Simulation summary

At the DFT-LDA level, tetragonal NiFe$_3$Co$_4$ in P$\bar{4}$m2 (at 12 GPa) (remark: doubtful) shows a total magnetic moment per atom of 0.50 μ_B/atom. At the r2SCAN meta-GGA level, hexagonal InAgGd in P$\bar{6}$2m shows a total magnetic moment per atom of 2.45 μ_B/atom. At the DFT (PBEsol) level, mawsonite (SnFe$_2$Cu$_6$S$_8$) (-1.5% biaxial strain in the (001) plane) (remark: not the ground state) shows a total magnetic moment per atom of 0.30 μ_B/atom. According to HSE06 hybrid DFT, monoclinic Ni$_2$PtCo$_3$ in P2/m (+2.25% uniaxial strain along [010]) has a total magnetic moment per atom of 1.36 μ_B/atom. At the HSE06 hybrid DFT level, tetragonal Al$_2$MnV in P4/mmm shows a total magnetic moment per atom of 0.92 μ_B/atom. At the DFT-LDA level, trigonal RhZnF$_6$ in P3 shows a total magnetic moment per atom of 0.12 μ_B/atom. According to N12, monoclinic IrFeMn$_4$Ta$_2$ in Pm (remark: not the ground state) has a total magnetic moment per atom of 0.59 μ_B/atom. At the HSE06+D3(BJ) level, trigonal V$_3$Se$_4$Te$_2$ in P3m1 shows a total magnetic moment per atom of 0.36 μ_B/atom. According to HSE12s, tetragonal GaFeO$_4$ in I4$_1$md (-1.6% biaxial strain in the (001) plane) has a total magnetic moment per atom of 0.00 μ_B/atom. At the MS1 level, tetragonal Mn$_3$Nb$_2$Ti in P4/mmm (+3.6% uniaxial strain along [001]) shows a total magnetic moment per atom of 0.00 μ_B/atom. At the WC level, trigonal BiMnKCl$_6$ in P312 (spins ferromagnetic) shows a total magnetic moment per atom of 0.56 μ_B/atom. At the r2SCAN meta-GGA level, orthorhombic Fe$_3$Mn in Pmma shows a total magnetic moment per atom of 1.97 μ_B/atom. According to DFT (PBEsol), RbSbV2O6 in I-42m (at 3 GPa) has a total magnetic moment per atom of 0.04 μ_B/atom. According to HSE06 hybrid DFT, trigonal Nd$_2$O$_3$ in P$\bar{3}$m1 has a total magnetic moment per atom of 1.20 μ_B/atom. According to MS0, tetragonal BiPd$_{12}$Mn$_2$Sb in I4/mmm (spins alternating (101) planes) has a total magnetic moment per atom of 0.00 μ_B/atom. At the rVV10 level, C14H24CoN2O15As4 in C2/c (on the lattice of C14H24CoN2O15P4) shows a total magnetic moment per atom of 0.05 μ_B/atom. At the rVV10 level, cubic AlFe$_4$U in F$\bar{4}$3m (remark: doubtful) shows a total magnetic moment per atom of 0.75 μ_B/atom. At the WC level, cubic Cr$_5$CuSe$_8$ in F$\bar{4}$3m shows a total magnetic moment per atom of 1.07 μ_B/atom. At the DFT (PBEsol) level, CrRuGa in P3m1 (remark: doubtful) shows a total magnetic moment per atom of 0.21 μ_B/atom. At the DFT (PBEsol) level, trigonal Fe$_2$LaMgSb$_2$ in P$\bar{3}$m1 (remark: doubtful) shows a total magnetic moment per atom of 0.59 μ_B/atom. At the DFT (PBEsol) level, InMnVF6 in P312 (-3.6% uniaxial strain along [11-20], other dimensions held) shows a total magnetic moment per atom of 0.78 μ_B/atom. At the r2SCAN+D3(BJ) level, orthorhombic ordered VS$_{0.5}$Se$_{1.5}$ in Pmm2 shows a total magnetic moment per atom of 0.33 μ_B/atom. At the HSE06 hybrid DFT level, tetragonal MnScC$_2$ in P4/nmm shows a total magnetic moment per atom of 0.85 μ_B/atom. According to r2SCAN meta-GGA, tetragonal NiSr$_2$SO$_6$ in I4/m has a total magnetic moment per atom of 0.20 μ_B/atom.